Computed values

formula	system	theory	remark	d$_{avg}$ of the bonds involved in the stretching mode [Å]
Si (001) (2×1 phase, H-capped elsewhere)	band of the Ge-Cl stretch of Cl bonded to Ge (one mode per cell) at the reacting site after the step SiH2Cl2(g) → SiH2Cl* + Cl* (at neighbouring atoms of two dimers in one row (bare Ge and bare Ge)), in-plane cell area of 2.4 nm²	PBEsol	the product may have lower forms	2.189
amorphous SiO$_{2}$ with 4.1 OH/nm²	band of the antisymmetric Si-O stretch of O bonded to two Si (one mode per cell) at the reacting site after the step O-H* + SiPh(OMe)3 → O-SiPh(OMe)2* + MeOH, in-plane cell area of 1.5 nm²	PBEsol	one small patch, and a learned potential made the glass; the product may have lower forms	1.652